Calculated properties

cubic Co₄Ti₃Ni (Im-3m) / r²SCAN / electronic DOS in a window of about ±0.2 eV centered on the Fermi energy 0.797 states/eV per atom / spin polarisation near the Fermi level 7.06 % / largest atomic spin magnetic moment 1.200 μB
trigonal SrSbAsO₆ (P312) / GGA-PBEsol / calculated bandgap 3.16 eV
tetragonal BeZnS₂ (P-4m2), (001) plane strained biaxially by +3%, remaining dimensions unchanged / WC / E_strained − E_unstrained 16.37 meV per atom / mean in-plane stress (negative in compression) 5.122 GPa
orthorhombic Mo₃Al₅ (Fmm2) / HSE / calculated bandgap 0.00 eV
monoclinic K₂GaBiO₄ (P2/m) / HSE / calculated bandgap 2.32 eV
hexagonal SnMgSe₂ (P6₃mc) / HSE / calculated bandgap 1.45 eV
cubic ZrAuCuAl (F-43m), lattice fixed to that of ZrNiCuAl / SOGGA11 (remark: without LO-TO splitting) / highest optical phonon frequency at Γ 260 1/cm
orthorhombic Pb₄SeS₂Te (Cmmm) / HSE / calculated bandgap 0.54 eV
monoclinic Si₃C (C2/m) / HSE / volume per atom 14.9 A^3/atom
Ni4InSb (C2/m) / r²SCAN (remark: without LO-TO splitting) / highest optical phonon frequency at Γ 223 1/cm
Mg2Hg3Zn3S8 (P3m1) / GGA-PBEsol (remark: doubtful) / directionally averaged lattice thermal conductivity κL at room temperature 2.122 W/m-K / lattice thermal conductivity parallel to c (300 K) 0.903 W/m-K / mean phonon thermal conductivity κph at room temperature, excluding phonon-isotope scattering 2.164 W/m-K
stannite copper zinc silicon selenide / GGA-PBEsol (remark: without LO-TO splitting) / highest optical phonon frequency at Γ 397 1/cm
monoclinic Au₅Sn (C2/m) / WC / electronic DOS in a window of about ±0.4 eV centered on the Fermi energy 0.328 states/eV per atom
rhombohedral LaOH (R-3m) / r2SCAN+D3(BJ) / static relative permittivity 15.2
rhombohedral Be₃ZnS₃Se (R3m) / r²SCAN (remark: doubtful) / directionally averaged lattice thermal conductivity κL at room temperature 24.11 W/m-K / lattice thermal conductivity parallel to c (300 K) 9.889 W/m-K / mean phonon thermal conductivity κph at room temperature, excluding phonon-isotope scattering 25.69 W/m-K
kesterite Ag₂ZnSiS₄ / GGA-PBEsol / elastic constant C13 63.62 GPa / elastic constant C33 86.28 GPa / elastic constant C44 24.80 GPa / νH 0.369 / longitudinal acoustic velocity (polycrystalline average) 4.756 km s⁻¹ / transverse sound velocity vt of the polycrystalline aggregate 2.163 km s⁻¹
tetragonal ZrIn₂Ga (I4/mmm) / HSE / bulk modulus 93 GPa
triclinic Na₄Sn₂Se₃STe₂ (P1) / GGA-PBEsol (remark: doubtful) / reciprocal of the direction-averaged inverse hole effective mass 0.607 m₀
PbZn2HgSe2Te2 (Cm) / B1WC / calculated smallest valence-to-conduction band gap at the same k-point 1.879 eV
tetragonal TaNi (P4/mmm) / r²SCAN / E_form -0.13 eV atom⁻¹
rhombohedral Mg₃Nb₂O₈ (R-3m) / r²SCAN (remark: doubtful) / conduction-band effective mass 2.40 m₀
orthorhombic SiGe (Imm2), (001)-plane biaxial strain: -2.4% / GFN1-xTB (tight binding) / calculated bandgap 0.00 eV [experimental value: Si0.5Ge0.5 (alloy, amorphous): optical gap = 1.45 eV (film, hydrogenated a-Si,Ge:H, about 50 at.% Ge, glow discharge, Tauc plot)]
trigonal In₅Al₃P₅As₃ (P3m1) / DD-PBE0 / calculated smallest valence-to-conduction band gap at the same k-point 1.295 eV
cubic NbAgCo₄ (F-43m), lattice fixed to that of NbAgCu₄ / PBEsol+DMFT / calculated bandgap 0.00 eV